Calculated properties

Within harmonic transition-state theory on r²SCAN+rVV10//rev-vdW-DF2, the reaction Ru(EtCp)(dmpd)* + H* → Ru(dmpd)* + EtCpH* on Ru(0001) (EtCpH: 1-ethylcyclopentadiene, dmpd: 2,4-dimethylpentadienyl) (remark: the same calculation in rev-vdW-DF2 missed its lab check on barriers; the path may rise further; only an estimate, as no saddle converged) is found to have a log10 of the backward rate constant in s⁻¹ (300 °C, per site at unit coverages) of -11.7.

the gas-phase reaction Al(CH3CH2CH2CH2)(CH3)2 → Al(CH3CH2CH2CH2)(CH3) + CH3 was studied in r²SCAN+rVV10//PBE0-D3(BJ) (remark: not checked against measurements), where its reaction enthalpy at 298 K equals 321.1 kJ/mol.

Within r²SCAN+rVV10, the reaction Sc(OCH3)* + 2 F* → Sc vacancy + ScF2(OCH3)(g) at a top Sc atom (originally bonded to 5 F) on ScF3(100) at its fivefold site (1.62 nm² cell) (remark: not checked against measurements; the vacancy's form may be peculiar to r2SCAN+rVV10) is found to have a desorption energy of the etch product of 5.59 eV.

The (111) ISF in cubic BeSe in F-43m was studied in r²SCAN with an RPA correction, where its fault energy equals 39.9 mJ/m².

one Ar atom on free-standing pristine graphene (at the transition state for passing through) was studied in r²SCAN+rVV10 (remark: bonds of the sheet break open), where its harmonic wavenumber of the guest with the sheet held still (highest mode) equals 469 cm-1 and its harmonic wavenumber of the guest with the sheet held still (2nd highest mode) equals 286 cm-1.

Within HSE06 ΔSCF on r²SCAN+rVV10 geometries, a surface Si atom (bonded to 4 O, and to C of the adsorbate; 3.3 Å below the adsorbate-free surface's top heavy atom) beside intact adsorbed 1,3-dimethylimidazol-2-ylidene on amorphous SiO2 with 4.1 Si-CH3 per nm² (coverage 0.69 per nm²) (remark: its lab check passed, but had no case like this; one small patch, and a learned potential made the glass) is found to have a core-level Si 2p3/2 binding energy (from the vacuum level of the adsorbate-free surface, calibrated to one measured line) of 107.74 eV and a core-level Si 2p3/2 binding-energy shift (relative to the substrate's own line) of -0.37 eV.

oxygen vacancy near the a-SiO2/a-InGaZnO4 interface (model 2) (1.8 Å into the amorphous SiO2 from interface 1, total charge 0, reaction: among the atoms of Si-Si + H2S, a step that breaks In-O, In-O, In-O, Zn-O, O-H, Si-S and S-H and forms Ga-O, In-O, In-O, In-O, In-O, In-S, Zn-S, Zn-O, O-H, Si-S and Si-H) was studied in RPBE (remark: one path at one site in one model; may include a change elsewhere in the stack; not checked against measurements), where its energy of the final state relative to the neutral site alone and H2S in the gas equals -1.29 eV.

a short-circuited WN(0001)/ZrO2(111)/WN(0001) capacitor with a polar Pca2_1 film and W-terminated electrodes (single-domain film of 6 cation layers, sharp interfaces, WN (NiAs structure) strained to the film lattice, P relative to cubic fluorite) was studied in LDA on r²SCAN+rVV10 geometries (remark: the same calculation in HSE06 missed its lab check), where its electron barrier (interface that the polarization points away from) equals 0.96 eV, its electron barrier (interface that the polarization points toward) equals 1.50 eV, its hole barrier (interface that the polarization points away from) equals 2.81 eV and its hole barrier (interface that the polarization points toward) equals 2.27 eV.

Within r²SCAN+rVV10, polar Pca2₁ HfO2 containing Gd on 6.25% of cation sites together with compensating O-site vacancies on 1.56% of O sites (ε_biax = -2%, (001) film, one Hf30Gd2O63 SQS, monodomain, axes: 1 long, 3 along P (P = 0 in fluorite)) (remark: not checked against measurements) is found to have an elastic constant C11 of 447 GPa, an elastic constant C22 of 398 GPa, an elastic constant C33 of 419 GPa, an elastic constant C23 of 147 GPa, an elastic constant C13 of 143 GPa and an elastic constant C12 of 197 GPa.

Within LDA on r²SCAN+rVV10 geometries, a shorted capacitor of tetragonal (P4mm) PbTiO3 (001) between Ni-ended NiAl(001) electrodes (17 cation planes thick, ending in TiO2, CsCl-type NiAl strained to fit the film, abrupt single-domain model) (remark: the same calculation in HSE06 missed its lab check; carriers spilled into the film in r2SCAN+rVV10, so barriers and fields reflect a pinned band edge, not the interface) is found to have an electron barrier (interface that the polarization points away from) of 0.52 eV, an electron barrier (interface that the polarization points toward) of -0.42 eV, a hole barrier (interface that the polarization points away from) of 1.06 eV and a hole barrier (interface that the polarization points toward) of 2.00 eV.

indium-doped wurtzite AlN (8.33% of cation sites) ((0001) epitaxial film, -1% biaxial strain, alloy modeled by one Al44In4N48 SQS, polarization reversal of 48 formula units along the lowest path found without constraints) was studied in r²SCAN+rVV10 (remark: not checked against measurements), where its switching barrier equals 97.5 meV per formula unit.

Within DD-RSH-CAM, a Rh substitutional on In (Rh_In) in rhombohedral GaInZnO4 in R3m (remark: the carriers may be the host's own; a charge may not be stable; a further charge may be stable) is found to have a highest stable charge of 4 e.